First-principles data

Task: estimate the rev-vdW-DF2 result for the elementary step CHCC* + * → CH* + C2* on Al-terminated RuAl(100).
Answer: C-C distance in the transition state (breaking bond) 2.02 Å, magnitude of the transition state's imaginary frequency (rigid slab) 411 cm-1, net Bader charge on the adsorbate in the transition state -3.25 e and zero-point correction to the forward barrier -0.10 eV

Task: estimate the transition-state theory on r2SCAN+rVV10 result for the etch step (*Si)2(*SiBr)SiBr + Br2(g) → (*Si)2SiBr2 + *SiBr2 (Br2 breaking the Si-Si dimer bond) on Si(100)-(2×1), with one Br on each dimer atom (1.18 nm² cell) (remark: this method missed its lab check on barriers; a lower path may exist).
Answer: log10 of the rate of crossing the barrier in s⁻¹ (from the gas at 1 Torr, per free site, 25 °C) -11.3, log10 of the rate of crossing the barrier in s⁻¹ (from the gas at 1 Torr, per free site, 250 °C) -5.6, log10 of the rate of crossing the barrier in s⁻¹ (from the gas at 1 Torr, per free site, 600 °C) -2.5, log10 of the rate constant of crossing the barrier in s⁻¹ (from the adsorbed state, 25 °C) -4.6, log10 of the rate constant of crossing the barrier in s⁻¹ (from the adsorbed state, 250 °C) 2.5 and log10 of the rate constant of crossing the barrier in s⁻¹ (from the adsorbed state, 600 °C) 6.3